Simulation summary

When germanium (space group Fd-3m) substitutionally doped with silicon to 3.4×10²⁰ atoms/cm³ (0.781 atomic percent) (periodic neutral impurities, r2SCAN lattice of the undoped host, spin-orbit coupling neglected, conduction band minimum taken at the L point) is calculated with LAK on r2SCAN geometries (remark: not checked against measurements), the band velocity relative to the undoped band's (corrected for the array's band folding, conduction band, at the level that one electron per dopant would reach) is 1, the spectral weight kept by the unfolded band (conduction band, at the level that one electron per dopant would reach) is 100 %, the share of the band on Si (conduction band, at the level that one electron per dopant would reach) is 0.6 % and the share of the band on the replaced atom before doping (conduction band, at the level that one electron per dopant would reach) is 0.8 %.

When a surface Ni atom (bonded to 5 Si, and to N of the adsorbate; 1.7 Å below the adsorbate-free surface's top heavy atom) beside reacted NO (split into N (on Ni and Si) and O (on Si)) on clean NiSi(010) (Pnma setting, b the shortest axis) (surface concentration Γ = 0.89 nm⁻²) is calculated with r2SCAN on r2SCAN+rVV10 geometries (remark: the thin slab distorts; the surface is metastable, as it has a lower form; other products may be lower), the Bader charge of Ni (ground state) is -0.46 e and the Bader charge of Ni (with the core hole, counting its charge) is -0.05 e.

When the etch step (*Ge)3GeCl + H2O(g) + H2O(g) → (*Ge)3Ge(OH) + HCl(g) + H2O(g) (H2O replacing Cl, with a second H2O as the proton's relay) on Ge(111) surface with each topmost Ge atom bonded to one Cl atom (computational cell spanning 1.25 nm² in the surface plane) is calculated with r2SCAN+rVV10, the Ge-O distance at the transition state (a bond that the reaction forms) is 1.79 Å, the O-H distance at the transition state (a bond that the reaction forms) is 0.98 Å, the Cl-H distance at the transition state (a bond that the reaction forms) is 1.38 Å, the O-H distance at the transition state (a bond that the reaction breaks, shorter of two) is 1.48 Å, the O-H distance at the transition state (a bond that the reaction breaks, longer of two) is 1.83 Å and the Ge-Cl distance at the transition state (a bond that the reaction breaks) is 3.48 Å.

We ran r2SCAN+rVV10 on Cd dopant on the Al sublattice at the (10-10)-plane 180° domain wall in wurtzite AlN (zigzag inversion domain boundary (IDB*), charge state q = -1, one defect per 93 Å² of wall, planar wall motion) (remark: not checked against measurements) and found that its barrier for the same area of wall without the defect is 3.109 eV.

We ran ωB97X-D3(BJ) on gaseous GeFI (name: fluoroiodogermylene) and found that its zero-point energy is 0.069 eV.

When the reaction [C4H9S]* + WF6 → F* + [C4H9S]WF5 at a full inhibitor layer of butanethiol (bound by BuSH → C4H9S* + ½ H2; 5.6 per nm²) on TiN(100) (clean surface) (cell footprint 1.78 nm²) is calculated with rev-vdW-DF2//r2SCAN+rVV10 (remark: not checked against measurements; other bonds change too; the reference layer relaxed to a lower form), the reaction energy (from the separated reactants to the separated products) is 1.10 eV.

We ran CCSD(T)//ωB97X-D3(BJ) on the gas-phase electron-impact dissociative ionization Mo(allyl) + e⁻ → Mo⁺ + allyl + 2e⁻ (remark: not checked against measurements; a large triples correction) and found that its thermochemical threshold energy at 0 K is 8.91 eV.

When the reaction AlClI(a) → AlI(a) + Cl(a) on Al-terminated γ-TiAl(110) is calculated with harmonic transition-state theory on optB88-vdW//rev-vdW-DF2 (remark: the same calculation in rev-vdW-DF2 missed its lab check on barriers), the log10 of the forward rate constant in s⁻¹ (200 °C) is 9.2, the log10 of the forward rate constant in s⁻¹ (300 °C) is 9.8, the log10 of the forward rate constant in s⁻¹ (400 °C) is 10.2 and the log10 of the backward rate constant in s⁻¹ (300 °C, per site at unit coverages) is 11.8.

We ran DFT-HSE06 on interstitial H near the interface of SiO2 on Si(001) (model 2) (5.3 Å into the amorphous SiO2 from interface 1, bonded to 1 O at charge +1, bonded to 1 Si at charge -1) (remark: one site in one model; its depth differs with its charge; this method missed its lab check) and found that its transition level above valence band of Si (+1/-1) is 0.91 eV, its transition level below conduction band of Si (+1/-1) is 0.22 eV, its transition level above valence band of amorphous SiO2 (+1/-1) is 4.67 eV and its transition level below conduction band of amorphous SiO2 (+1/-1) is 2.80 eV.

We ran optB86b-vdW on r2SCAN geometries on dissolved Cu in WSi2 in I4/mmm (rich limits set by the pure elements or spontaneous vacancies, ignoring other compounds) (remark: not checked against measurements; may not be converged with the cell's size; this route is in doubt) and found that its equilibrium activation energy of diffusion as an interstitial, from its most stable site (W-rich) is 5.79 eV and its equilibrium activation energy of diffusion as an interstitial, from its most stable site (Si-rich) is 5.33 eV.

When one Rh adatom on Rh(111) with substitutional In at x = 0.25 in the first atomic layer is calculated with DFT-PBEsol (remark: the same calculation in r2SCAN+rVV10 missed its lab check on metal adatoms; the added element's arrangement is assumed), the adsorption energy from the free atom (negative if bound) is -5.004 eV.

When SiH₄ adsorbed on an amorphous Si₃N₄ surface carrying 4.3 F and 4.3 NH per nm² (non-dissociative adsorption, θ = 0.86 nm⁻²) is calculated with RPA@PBEsol//r2SCAN+rVV10 (remark: not checked against measurements; one small patch, and a learned potential made the glass; the surface is metastable, as it has a lower form), the adsorption energy (negative if bound) is -0.19 eV.

When an O atom (bonded to 1 In, 1 Ga and 1 Zn; 3.22 Å from the defect) at an O vacancy holding one H (charge -1; as H on metal; the missing O was bonded to 3 In; nearest metals In at 1.9 Å, In at 2.0 Å, In at 2.2 Å, Zn at 3.0 Å and In at 3.1 Å) in amorphous-phase InGaZnO₄ is calculated with DFT-r2SCAN (remark: such values missed their lab check; a learned potential made the glass; it may ionize in a larger cell; metals trap two of the electrons, and in HSE06 such forms are almost never as stable as charge +1), the quadrupole coupling C_Q of ¹⁷O is 4.28 MHz and the field-gradient asymmetry η is 0.06.

We ran ωB97X-D3(BJ) on the saddle point for the gas-phase ZnCl₂ + SiHCl₃ → Zn(SiCl₃)Cl + HCl silylation reaction (on the singlet surface) and found that its H-Cl distance (forming bond) is 1.32 Å and its H-Cl Mayer bond order (forming bond) is 0.83.

When N2O adsorbed on Si(111), with one H on each top Si atom (coverage 0.87 per nm², intact) is calculated with HSE06-D3//r2SCAN+rVV10 (remark: not checked against measurements; at best metastable, as a reacted form is lower in r2SCAN+rVV10), the adsorption energy (negative if bound) is -0.16 eV.

We ran rev-vdW-DF2 on an ordered monolayer of the alkyne C8H6 (R-C≡CH → RCC* + ½ H2, R = phenyl) on bare W(110) (4.72 molecules per nm², 2 per cell) and found that its mean number of bonds to the surface is 6 per molecule and its mean bond length from the molecule's C to the surface's W is 2.23 Å.